Relaxed structures from a DFT study of Fe on Ga's site at the perfect screw dislocation in GaAs (F-43m)

They can include metastable forms and reference structures, such as a clean host or a free molecule. Learned potentials proposed many of the starting structures, and made any amorphous part.

The defect in the dipole's cell (As288FeGa287, charge +1, net moment 2.2 μB), relaxed in r2SCAN:
576
Lattice="21.2493 -19.6576 2.0034 20.655 19.6576 -2.0062 0 0 16.0337" pbc="T T T"
Ga 30.109 10.229 -0.966
As 13.841 9.345 -0.755
As 27.777 9.463 -0.754
Ga 13.837 6.89 -0.681
As 25.468 6.179 -0.566
Ga 16.154 10.179 -0.603
Ga 23.125 10.259 -0.571
As 16.153 12.637 -0.569
Ga 25.43 13.558 -0.593
As 18.51 6.124 -0.511
Ga 20.821 6.963 -0.492
As 20.81 9.419 -0.535
As 23.114 12.717 -0.509
Ga 18.463 13.474 -0.478
Ga 18.538 3.671 -0.364
As 18.441 15.928 -0.326
Ga 20.739 16.783 -0.295
Ga 40.73 0.4 0.029
As 20.661 19.233 -0.024
Ga 5.787 0.483 0.115
Ga 30.055 0.542 0.279
As 25.708 -3.654 0.378
Ga 14.121 -2.956 0.385
As 5.686 2.924 0.389
Ga 28.024 -2.808 0.463
Ga 35.949 3.59 0.471
Ga 8.002 3.699 0.622
As 11.852 -3.883 0.697
As 33.64 2.696 0.716
As 8.008 6.166 0.733
As 30.409 -6.933 0.828
Ga 11.811 -6.299 0.779
Ga 31.291 6.949 0.917
As 10.336 9.408 0.976
As 31.293 9.409 0.989
As 9.46 -6.972 1.124
Ga 10.329 6.945 1.059
Ga 32.716 -6.123 1.18
As 28.943 6.253 1.22
Ga 12.665 10.184 1.198
As 32.701 -3.629 1.262
As 12.724 2.784 1.329
Ga 28.954 3.832 1.297
Ga 26.617 10.279 1.292
As 15.016 6.091 1.368
Ga 24.304 6.996 1.446
As 17.323 9.38 1.417
As 24.297 9.453 1.418
As 26.616 12.741 1.364
Ga 14.971 13.482 1.402
Ga 35.021 -2.852 1.525
Ga 7.04 -2.768 1.53
Ga 15.028 3.633 1.518
As 21.992 6.155 1.519
Ga 17.33 6.922 1.47
Ga 19.637 10.216 1.47
As 19.625 12.671 1.522
Ga 21.935 13.513 1.52
As 4.738 -3.639 1.587
As 26.667 2.906 1.574
As 10.71 -0.568 1.663
As 19.711 2.851 1.676
Ga 22.014 3.699 1.661
As 21.899 15.967 1.681
As 34.911 -0.368 1.844
Ga 12.943 0.369 1.919
Ga 26.634 0.438 1.887
As 17.504 -0.452 2.022
As 24.36 -0.394 1.972
Ga 2.282 0.439 2.008
Ga 19.797 0.403 1.966
Ga 37.246 0.385 2.034
As 6.955 -0.332 2.099
As 20.004 -16.808 2.305
Ga 22.307 -15.953 2.314
As 22.202 -3.69 2.284
Ga 17.571 -2.905 2.276
Ga 24.505 -2.836 2.318
As 19.923 -6.989 2.445
Ga 22.234 -6.144 2.446
As 15.27 -3.752 2.406
As 37.179 2.826 2.414
Ga 4.532 3.732 2.411
As 22.284 -13.498 2.452
Ga 17.621 -12.753 2.505
Ga 24.595 -12.66 2.521
As 24.594 -10.201 2.549
Ga 19.932 -9.448 2.498
Ga 15.28 -6.207 2.545
As 15.3 -13.594 2.613
As 17.617 -10.291 2.552
As 26.914 -6.901 2.601
As 29.274 -3.621 2.6
Ga 10.61 -2.914 2.617
Ga 26.908 -9.357 2.678
As 9.173 3.014 2.724
Ga 12.966 -9.478 2.768
As 12.969 -7.028 2.78
Ga 29.244 -6.091 2.776
Ga 32.468 3.669 2.777
Ga 30.05 0.61 2.887
As 32.473 6.125 2.864
Ga 30.113 10.247 3.046
Ga 9.072 0.608 3.07
As 11.521 6.111 3.131
As 33.916 -7.017 3.18
Ga 8.289 -6.101 3.192
Ga 11.521 3.643 3.229
Ga 31.575 -2.898 3.336
As 30.126 3.013 3.257
Ga 13.839 6.921 3.328
Ga 27.783 7.012 3.277
As 13.829 9.384 3.254
As 27.783 9.467 3.271
As 8.313 -3.629 3.365
As 25.469 6.187 3.444
Ga 16.146 10.202 3.396
Ga 23.122 10.251 3.438
As 16.136 12.665 3.424
Ga 25.426 13.548 3.409
As 36.208 -3.705 3.529
As 18.503 6.112 3.496
Ga 20.815 6.956 3.514
As 20.808 9.412 3.472
As 23.112 12.708 3.498
Ga 18.453 13.486 3.53
Ga 3.543 -2.833 3.65
As 16.216 2.81 3.581
Ga 18.527 3.656 3.645
Ga 25.49 3.732 3.562
Ga 38.521 -2.898 3.69
As 23.187 2.888 3.682
As 18.423 15.941 3.683
Ga 20.725 16.791 3.717
As 27.929 -0.328 3.871
As 3.384 -0.394 3.996
As 20.966 -0.422 3.991
As 38.472 -0.45 3.97
Ga 16.263 0.371 3.966
Ga 23.245 0.439 3.958
Ga 33.925 0.4 4.037
Ga 40.758 0.407 4.012
As 20.64 19.24 4.006
As 13.935 -0.482 4.069
Ga 5.651 0.44 4.079
As 23.479 -16.77 4.295
Ga 18.832 -15.99 4.341
As 18.74 -3.725 4.293
Ga 21.04 -2.872 4.26
As 31.692 -0.557 4.29
Ga 18.763 -6.18 4.444
As 25.698 -3.635 4.384
Ga 14.077 -2.927 4.392
Ga 28 -2.764 4.438
As 5.707 2.908 4.399
As 18.805 -13.536 4.487
As 25.761 -13.472 4.532
Ga 21.117 -12.694 4.465
As 21.108 -10.237 4.504
Ga 23.422 -9.397 4.537
As 16.455 -7.02 4.534
As 23.414 -6.938 4.474
Ga 35.985 3.64 4.477
Ga 16.459 -9.476 4.573
Ga 25.729 -6.095 4.561
Ga 14.144 -12.758 4.661
Ga 28.074 -12.651 4.7
As 14.147 -10.306 4.724
As 28.076 -10.199 4.704
As 11.744 -3.662 4.683
As 33.678 2.8 4.67
Ga 7.995 3.834 4.683
As 30.412 -6.965 4.842
Ga 11.759 -6.148 4.779
As 7.986 6.256 4.757
Ga 30.402 -9.42 4.93
Ga 31.279 6.95 4.927
As 10.337 9.413 4.987
As 31.287 9.408 4.997
As 9.451 -6.946 5.141
Ga 10.331 6.956 5.067
Ga 32.763 -6.291 5.185
As 28.96 6.166 5.241
Ga 12.663 10.184 5.243
As 32.807 -3.875 5.257
Ga 28.955 3.7 5.349
Ga 26.605 10.289 5.3
As 12.717 2.735 5.367
As 15.009 6.075 5.371
As 17.319 9.38 5.413
As 24.292 9.448 5.427
As 26.6 12.741 5.376
Ga 14.978 13.449 5.436
Ga 7.058 -2.811 5.505
Ga 15.025 3.609 5.533
As 21.986 6.156 5.527
Ga 17.324 6.919 5.473
Ga 24.298 6.991 5.456
Ga 19.635 10.216 5.475
As 19.626 12.674 5.523
Ga 21.939 13.518 5.525
As 4.744 -3.655 5.587
Ga 35.073 -2.942 5.57
As 26.641 2.924 5.584
Ga 9.035 0.555 5.678
As 19.71 2.851 5.68
Ga 22.013 3.702 5.664
As 21.907 15.975 5.683
Ga 26.743 0.483 5.849
As 35.144 -0.495 5.928
Ga 19.782 0.401 5.941
As 17.5 -0.46 5.968
As 6.826 -0.39 6.031
As 24.439 -0.379 5.977
Ga 37.385 0.381 6.033
Ga 12.848 0.328 6.134
Ga 2.278 0.439 6.057
As 20.011 -16.805 6.309
Ga 22.311 -15.957 6.318
As 22.212 -3.679 6.3
Ga 17.561 -2.909 6.27
Ga 24.515 -2.822 6.335
As 15.263 -3.76 6.387
As 37.197 2.814 6.408
Ga 4.529 3.73 6.394
As 22.288 -13.502 6.459
Ga 17.632 -12.73 6.516
Ga 24.599 -12.661 6.531
Ga 19.939 -9.436 6.51
As 19.93 -6.979 6.459
Ga 15.278 -6.214 6.54
Ga 22.241 -6.136 6.458
As 15.319 -13.561 6.629
As 17.626 -10.273 6.566
As 24.59 -10.206 6.556
As 26.901 -6.926 6.603
As 29.225 -3.651 6.575
Ga 12.961 -9.48 6.745
Ga 26.908 -9.384 6.68
As 12.96 -7.025 6.728
As 9.166 2.87 6.657
Ga 29.221 -6.109 6.773
Ga 10.609 -3.015 6.83
Ga 32.433 3.649 6.804
As 31.652 -0.584 6.887
As 32.46 6.111 6.868
Ga 31.563 -3.011 7.142
As 10.693 -0.589 7.086
As 11.505 6.101 7.135
Ga 30.107 10.235 7.057
Ga 8.268 -6.108 7.214
Ga 11.475 3.639 7.205
As 33.912 -7.022 7.253
As 30.121 2.879 7.332
Ga 13.836 6.888 7.335
Ga 27.773 7.021 7.253
As 13.84 9.341 7.261
As 27.776 9.467 7.264
As 8.27 -3.651 7.406
Ga 16.154 10.174 7.408
Ga 23.124 10.259 7.446
As 16.152 12.629 7.439
Ga 25.43 13.557 7.425
As 18.509 6.126 7.503
As 25.466 6.182 7.451
Ga 20.82 6.963 7.524
As 20.809 9.42 7.481
As 23.113 12.717 7.508
Ga 18.459 13.473 7.539
As 36.214 -3.755 7.585
As 16.24 2.817 7.597
Ga 25.483 3.726 7.598
Ga 38.512 -2.908 7.716
Ga 3.557 -2.826 7.652
As 23.177 2.889 7.689
Ga 18.538 3.672 7.651
As 18.435 15.928 7.691
Ga 20.733 16.783 7.724
As 27.781 -0.39 7.947
Ga 33.802 0.331 7.855
Ga 23.229 0.438 7.934
As 38.452 -0.462 8.033
As 3.477 -0.383 8.016
As 20.934 -0.418 7.986
Ga 16.427 0.38 7.969
As 20.642 19.231 8.007
As 14.186 -0.504 8.057
Ga 40.73 0.401 8.051
Ga 5.783 0.481 8.136
As 23.473 -16.767 8.309
Ga 18.839 -15.987 8.35
As 18.724 -3.719 8.299
Ga 21.025 -2.868 8.265
Ga 29.988 0.562 8.288
As 25.699 -3.656 8.395
Ga 14.122 -2.955 8.402
As 5.684 2.922 8.408
As 18.811 -13.535 8.493
As 25.763 -13.472 8.544
Ga 21.119 -12.695 8.471
As 21.109 -10.24 8.512
Ga 23.421 -9.402 8.547
As 16.442 -7.013 8.545
As 23.412 -6.946 8.484
Ga 18.753 -6.175 8.452
Ga 28.012 -2.811 8.475
Ga 35.978 3.606 8.465
Ga 16.448 -9.471 8.584
Ga 25.725 -6.11 8.568
As 33.671 2.731 8.638
Ga 7.999 3.695 8.641
Ga 14.132 -12.744 8.669
Ga 28.07 -12.631 8.744
As 14.127 -10.282 8.733
As 28.075 -10.182 8.729
As 11.853 -3.881 8.714
As 30.402 -6.948 8.845
Ga 11.812 -6.297 8.797
As 8.006 6.162 8.751
Ga 30.408 -9.412 8.942
Ga 31.289 6.953 8.939
As 10.332 9.399 8.994
As 31.293 9.411 9.01
As 9.46 -6.967 9.143
Ga 10.326 6.938 9.078
Ga 32.711 -6.15 9.2
As 28.941 6.256 9.237
Ga 12.663 10.17 9.218
As 32.697 -3.668 9.283
As 12.724 2.784 9.346
Ga 28.953 3.835 9.31
Ga 26.617 10.279 9.312
As 15.015 6.09 9.385
As 17.322 9.378 9.433
As 24.296 9.453 9.435
As 26.616 12.741 9.382
Ga 14.979 13.435 9.43
Ga 7.04 -2.77 9.547
Ga 15.027 3.632 9.535
As 21.991 6.155 9.537
Ga 17.33 6.921 9.486
Ga 24.304 6.996 9.464
Ga 19.636 10.215 9.486
As 19.624 12.67 9.537
Ga 21.934 13.512 9.536
As 4.738 -3.64 9.604
Ga 35.029 -2.927 9.579
As 26.665 2.906 9.59
As 10.71 -0.568 9.68
As 19.71 2.852 9.693
Ga 22.013 3.699 9.679
As 21.898 15.965 9.697
As 34.892 -0.487 9.92
Ga 12.944 0.368 9.936
Ga 26.606 0.437 9.901
As 17.504 -0.452 10.04
As 24.34 -0.396 9.991
Ga 2.269 0.437 10.034
Ga 19.797 0.404 9.984
Ga 37.21 0.37 10.033
As 6.955 -0.334 10.117
As 20.006 -16.807 10.323
Ga 22.307 -15.953 10.333
As 22.198 -3.69 10.302
Ga 17.571 -2.904 10.293
Ga 24.499 -2.837 10.336
As 15.27 -3.751 10.424
As 37.163 2.81 10.423
Ga 4.528 3.729 10.43
As 22.283 -13.499 10.469
Ga 17.625 -12.745 10.52
Ga 24.594 -12.662 10.539
Ga 19.933 -9.445 10.515
As 19.923 -6.988 10.463
Ga 22.233 -6.144 10.463
As 15.309 -13.586 10.622
As 17.62 -10.286 10.569
As 24.592 -10.204 10.566
As 26.907 -6.907 10.617
Ga 15.28 -6.206 10.563
As 29.259 -3.634 10.609
Ga 10.611 -2.915 10.634
Ga 26.904 -9.362 10.695
As 9.172 3.013 10.741
Ga 12.967 -9.478 10.788
As 12.97 -7.028 10.798
Ga 29.236 -6.101 10.79
Ga 32.48 3.624 10.783
Ga 30.023 0.606 10.877
As 32.48 6.091 10.869
Ga 9.073 0.608 11.087
As 11.52 6.108 11.15
Ga 30.116 10.239 11.068
As 33.915 -7.038 11.201
Ga 8.289 -6.103 11.212
Ga 11.521 3.641 11.247
Ga 31.559 -2.927 11.342
As 30.128 3.004 11.265
Ga 13.838 6.917 11.347
Ga 27.785 7.009 11.297
As 13.83 9.379 11.275
As 27.784 9.464 11.29
As 8.313 -3.631 11.384
Ga 16.15 10.188 11.42
Ga 25.426 13.548 11.426
As 18.502 6.113 11.514
As 25.47 6.186 11.463
Ga 20.815 6.955 11.531
As 20.807 9.412 11.489
Ga 23.121 10.251 11.455
As 16.143 12.645 11.454
As 23.112 12.707 11.514
Ga 18.454 13.48 11.548
As 36.222 -3.773 11.555
As 16.216 2.81 11.598
Ga 25.492 3.731 11.58
Ga 38.513 -2.911 11.713
Ga 3.543 -2.835 11.666
As 23.187 2.888 11.701
Ga 18.527 3.656 11.663
As 18.425 15.935 11.701
Ga 20.726 16.787 11.735
As 27.913 -0.332 11.876
As 38.409 -0.463 11.999
As 3.384 -0.396 12.014
As 20.964 -0.422 12.012
Ga 16.263 0.371 11.984
Ga 23.243 0.439 11.982
Ga 40.715 0.398 12.043
As 20.633 19.237 12.018
As 13.935 -0.483 12.087
Ga 33.884 0.335 12.085
Ga 5.651 0.439 12.096
As 23.473 -16.772 12.315
As 18.739 -3.726 12.311
Ga 21.039 -2.873 12.279
As 31.642 -0.585 12.266
Ga 18.819 -16.002 12.357
As 25.694 -3.637 12.4
Ga 14.077 -2.928 12.41
Ga 27.997 -2.765 12.449
As 5.707 2.907 12.417
As 18.799 -13.545 12.503
As 25.758 -13.475 12.55
Ga 21.111 -12.699 12.482
As 21.105 -10.241 12.522
As 23.413 -6.94 12.492
Ga 18.762 -6.181 12.462
Ga 35.975 3.619 12.495
Ga 16.457 -9.479 12.591
Ga 23.42 -9.399 12.554
As 16.454 -7.023 12.552
Ga 25.727 -6.096 12.578
Ga 14.146 -12.768 12.673
Ga 28.071 -12.655 12.718
As 14.146 -10.315 12.741
As 28.072 -10.203 12.721
As 11.744 -3.664 12.701
As 33.676 2.755 12.688
Ga 7.995 3.833 12.7
Ga 11.759 -6.15 12.798
As 7.986 6.256 12.774
Ga 30.397 -9.427 12.947
As 30.405 -6.973 12.857
Ga 31.293 6.915 12.944
As 10.337 9.414 13.004
As 31.293 9.383 13.015
Ga 10.332 6.956 13.085
As 9.452 -6.952 13.161
Ga 32.755 -6.307 13.201
As 32.793 -3.896 13.267
As 28.965 6.155 13.258
Ga 12.663 10.185 13.261
Ga 26.604 10.288 13.317
As 12.718 2.734 13.384
Ga 28.962 3.689 13.367
As 15.01 6.074 13.39
As 17.322 9.376 13.438
As 24.292 9.448 13.444
As 26.599 12.74 13.393
Ga 7.059 -2.811 13.521
As 21.986 6.156 13.544
Ga 17.325 6.916 13.495
Ga 24.298 6.99 13.474
Ga 19.637 10.215 13.493
As 19.629 12.672 13.541
Ga 14.98 13.442 13.46
Ga 21.941 13.517 13.541
As 4.745 -3.656 13.603
Ga 35.071 -2.997 13.568
As 26.646 2.919 13.601
Ga 15.025 3.608 13.551
Ga 9.037 0.555 13.693
As 19.71 2.851 13.698
Ga 22.013 3.702 13.682
As 21.911 15.974 13.698
Ga 26.758 0.479 13.871
As 35.051 -0.586 14.013
As 17.499 -0.461 13.987
As 6.83 -0.39 14.046
As 24.449 -0.379 13.999
Ga 19.781 0.4 13.961
Ga 37.305 0.348 14.087
Ga 2.273 0.439 14.07
Ga 12.847 0.328 14.151
As 19.992 -16.812 14.33
Ga 22.299 -15.963 14.338
As 22.213 -3.681 14.318
Ga 17.56 -2.91 14.288
As 15.261 -3.762 14.404
Ga 24.517 -2.823 14.353
As 37.163 2.791 14.441
Ga 4.529 3.731 14.41
As 22.283 -13.506 14.476
Ga 17.626 -12.74 14.532
Ga 24.595 -12.662 14.548
Ga 19.936 -9.44 14.527
As 19.929 -6.982 14.476
Ga 22.24 -6.138 14.475
As 15.314 -13.578 14.644
As 17.623 -10.281 14.583
As 24.591 -10.206 14.574
As 26.907 -6.919 14.619
Ga 15.276 -6.218 14.557
As 29.236 -3.633 14.587
Ga 26.91 -9.38 14.697
As 12.959 -7.032 14.745
As 9.168 2.87 14.673
Ga 12.961 -9.489 14.761
Ga 29.231 -6.097 14.788
Ga 10.608 -3.016 14.846
As 31.731 -0.544 14.83
Ga 32.443 3.585 14.847
As 32.471 6.07 14.895
Ga 31.58 -2.97 15.145
As 10.693 -0.59 15.103
Ga 8.268 -6.109 15.23
Ga 11.477 3.64 15.222
As 11.506 6.103 15.152
As 33.911 -7.02 15.272
Ga 27.776 7.016 15.269
As 8.27 -3.651 15.423
As 30.118 2.864 15.357
As 36.215 -3.761 15.603
As 16.24 2.816 15.614
Ga 25.486 3.724 15.614
Ga 38.513 -2.913 15.734
Ga 3.56 -2.826 15.667
As 23.179 2.887 15.706
Fe 33.77 0.388 15.853
As 3.483 -0.382 16.025
As 20.939 -0.418 16.004
As 27.824 -0.389 15.967
Ga 16.426 0.38 15.986
Ga 23.236 0.437 15.954
As 14.185 -0.505 16.074
As 38.452 -0.466 16.052
As 23.471 -16.768 16.324
As 18.724 -3.72 16.316
Ga 21.026 -2.869 16.282
Ga 18.814 -16.005 16.373
As 18.8 -13.549 16.511
Ga 21.112 -12.703 16.489
As 21.106 -10.246 16.529
As 23.414 -6.947 16.501
Ga 18.752 -6.178 16.469
As 25.764 -13.47 16.56
Ga 16.446 -9.477 16.6
Ga 23.42 -9.403 16.564
As 16.44 -7.017 16.561
Ga 25.729 -6.108 16.585
Ga 14.13 -12.758 16.687
As 28.079 -10.176 16.746
Ga 28.072 -12.627 16.761
As 14.125 -10.292 16.75
Ga 30.412 -9.401 16.958
